{"compound": "Hf4MnRh3(110) surface", "space_group": "P4/mmm", "system": "slab thickness = 6.8 Å", "method": "HISS", "magnetic moment per atom [μB/atom]": 0.35}
{"compound": "Ge5Si", "space_group": "P21", "method": "PET-OMAD-S (machine-learned potential)", "bulk modulus [GPa]": 58}
{"compound": "L12 Fe3Pt", "space_group": "Pm-3m", "system": "(311) surface, 6.6 Å film", "method": "r2SCAN+rVV10", "density of states N(E) averaged over approximately EF ± 0.2 eV [states/eV per atom]": 0.824, "spin polarization near EF [%]": -67.46, "largest on-site spin moment [μ_B]": 3.276}
{"compound": "Mn2Fe4PdNi5", "space_group": "P2/m", "system": "Cr substituting for Mn, 1 in 4", "method": "PET-OMat-S (machine-learned potential)", "substitution energy E_sub [eV]": 0.16}
{"compound": "MgCdZn2Se4", "space_group": "Cm", "method": "PET-OMat-S (machine-learned potential)", "wavenumber of the lowest-lying optical phonon at the Brillouin zone centre (negative if imaginary) [cm-1]": 44.54}
{"compound": "Be12Nb", "space_group": "I4/mmm", "system": "neutral Nb-on-Be antisite (12-fold site), 52-atom cell", "method": "HSE", "density of states N(E) averaged over approximately EF ± 0.4 eV [states/eV per atom]": 0.156}
{"compound": "V11Ir(001) surface", "space_group": "Immm", "system": "slab thickness = 6.2 Å", "method": "HSE", "work function φ [eV]": 4.91}
{"compound": "CdHg2ZnTe4", "space_group": "P-42m", "system": "indium atom occupying a zinc lattice site (In(Zn)), 1 out of 4", "method": "vdW-DF2", "remark": "doubtful: it includes the strain energy of another functional's geometry", "substitution energy E_sub [eV]": 0.21}
{"compound": "Ba2Ca2SbBiS", "space_group": "I4mm", "method": "GGA-PBEsol", "Hill shear modulus [GPa]": 23.88, "modulus of elasticity (Hill average) [GPa]": 58.88, "single-crystal elastic constant C11 [GPa]": 88.29, "single-crystal elastic constant C12 [GPa]": 13.73, "single-crystal elastic constant C13 [GPa]": 11.97, "single-crystal elastic constant C33 [GPa]": 79.36}
{"compound": "TiTaWAl(110) surface", "space_group": "F-43m", "system": "slab thickness = 9.0 Å", "method": "HSE", "remark": "doubtful: it includes the strain energy of another functional's geometry", "specific surface energy [J/m^2]": 2.48}
{"compound": "Na2CdSnCl6", "space_group": "R3", "system": "neutral Sn-on-Na antisite (site 2 of 2), 30-atom cell", "method": "LDA", "remark": "doubtful: the cell may not be fully relaxed", "largest on-site spin moment [μ_B]": 0.000}
{"compound": "CsZnInP2(010) surface", "space_group": "C2/m", "system": "slab thickness = 4.2 Å", "method": "PET-OMat-S (machine-learned potential)", "specific surface energy [J/m^2]": 0.34}
{"compound": "M-YTaO4", "space_group": "C2/c", "system": "carbon atom occupying an oxygen lattice site (C(O)) (3-fold site), dopant: C, 3.12%", "method": "GGA-PBEsol", "total magnetic moment per cell [μ_B]": 2, "largest on-site spin moment [μ_B]": 0.927}
{"compound": "LaPdAlGaGe", "space_group": "C2", "method": "GGA-PBEsol", "remark": "doubtful: it relaxed to a cell whose proportions differ from the given one's by over 8%", "mean atomic volume [Å³/atom]": 19.3}
{"compound": "SrAgTeF(100) surface", "space_group": "P4/nmm", "system": "slab thickness = 10.7 Å", "method": "LDA", "electron affinity χ [eV]": 2.61}
{"compound": "Al2Ge2O7(010) surface", "space_group": "P21/c", "system": "slab thickness = 14.4 Å", "method": "TASK", "ionization potential (IP) [eV]": 8.20}
{"compound": "CoPbO6At", "space_group": "P312", "system": "neutral O vacancy, 27-atom cell", "method": "GGA-PBEsol", "remark": "doubtful: the cell isn't fully relaxed", "calculated largest spacing between adjacent energy levels near the Fermi level [eV]": 0.491, "calculated highest occupied to lowest unoccupied eigenvalue gap [eV]": 0.000}
{"compound": "Au4AgCu2Sn5", "space_group": "P3m1", "system": "platinum atom occupying a gold lattice site (Pt(Au)) (site 2 of 4), 1 out of 12", "method": "GGA-PBEsol", "density of states N(E) averaged over approximately EF ± 0.4 eV [states/eV per atom]": 0.378}
{"compound": "Nb", "system": "substitutional ruthenium atom (Ru(Nb)), 1 out of 32", "method": "LDA", "density of states N(E) averaged over approximately EF ± 0.4 eV [states/eV per atom]": 1.338}
{"compound": "Fe6Ga2B", "space_group": "P-62m", "method": "PET-OMat-S (machine-learned potential)", "heat of formation [eV per atom]": -0.17}
{"compound": "PdPS", "space_group": "Pbcn", "method": "r2SCAN+D3(BJ)", "calculated Eg (direct) [eV]": 1.226, "lab value": "optical gap = 1.38 eV (single crystal, 298 K, optical transmission)"}
{"compound": "AgCu3(100) surface", "space_group": "P4/nmm", "system": "slab thickness = 5.5 Å", "method": "r²SCAN", "specific surface energy [J/m^2]": 1.46}
{"compound": "RbCaBrI2(010) surface", "space_group": "P21/m", "system": "slab thickness = 4.6 Å", "method": "HISS", "remark": "doubtful: it includes the strain energy of another functional's geometry", "specific surface energy [J/m^2]": 0.12}
{"compound": "IrCo7Ni2(100) surface", "space_group": "C2/m", "system": "slab thickness = 18.7 Å", "method": "r²SCAN", "remark": "doubtful: it includes the strain energy of another functional's geometry", "specific surface energy [J/m^2]": 2.58}
{"compound": "PbClI(100) surface", "space_group": "P4/nmm", "system": "slab thickness = 9.5 Å", "method": "LDA", "electron affinity χ [eV]": 4.16}
{"compound": "K2MgGeS4(100) surface", "space_group": "C2", "system": "slab thickness = 10.6 Å", "method": "WC", "electron affinity χ [eV]": 3.01}
{"compound": "ZrAgAl", "space_group": "I4mm", "system": "(110) surface, 10.7 Å film", "method": "r2SCAN+SOC", "density of states N(E) averaged over approximately EF ± 0.2 eV [states/eV per atom]": 0.601}
{"compound": "Ca2MgO3", "space_group": "Immm", "system": "P substituting for O (site 2 of 2), 1 in 15", "method": "r²SCAN", "total magnetic moment per cell [μ_B]": 1, "largest on-site spin moment [μ_B]": 0.418}
{"compound": "stannite Cu2HgGeS4", "space_group": "I-42m", "system": "molybdenum atom occupying a mercury lattice site (Mo(Hg)), 1 out of 4", "method": "r²SCAN", "substitution energy E_sub [eV]": 0.93}
{"compound": "GaO", "space_group": "P41212", "method": "r²SCAN", "lattice parameter a [Å]": 5.350, "unit cell dimension c [Å]": 8.961, "calculated density [g/cm^3]": 4.439, "average nearest-neighbor distance [Å]": 1.856, "minimum interatomic distance [Å]": 1.856}
{"compound": "monoclinic ZnWO4", "system": "gallium atom occupying a tungsten lattice site (Ga(W)), 1 out of 4", "method": "r2SCAN+rVV10", "substitution energy E_sub [eV]": 8.04}
{"compound": "ordered Cd0.4Zn0.6O", "space_group": "R-3m", "system": "magnesium atom occupying a zinc lattice site (Mg(Zn)) (site 1 of 2), 1 out of 12", "method": "HSE", "calculated largest spacing between adjacent energy levels near the Fermi level [eV]": 1.774, "calculated highest occupied to lowest unoccupied eigenvalue gap [eV]": 1.774, "lab value": "Cd0.4Zn0.6O (alloy, wurtzite, P63mc): optical gap = 2.95 eV (direct, electrodeposited polycrystalline film, optical transmission)"}